{"compound": "tetragonal Al1 Ga2 P3", "space_group": "I-4m2", "system": "+3% biaxial strain in the (001) plane", "method": "PBEsol+D3(BJ)+SOC", "theoretical band gap [eV]": 1.14}
{"compound": "rhombohedral Al3 In2 P4 Sb1", "space_group": "R3m", "system": "+1% biaxial strain in the (11-20) plane", "method": "DSH", "theoretical band gap [eV]": 1.16}
{"compound": "cubic H6 La1 Na1 Ru1", "space_group": "F-43m", "system": "+4.5% shear strain between [001] and [110]", "method": "PET-OMAD-S (machine-learned potential)", "total energy per atom referenced to zero strain [meV/atom]": 1.452, "shearing stress (τ) [GPa]": 1.064}
{"compound": "tetragonal Al1 Se1 Zr1", "space_group": "P4/nmm", "method": "r²SCAN", "ΔEf [eV/atom]": -0.98}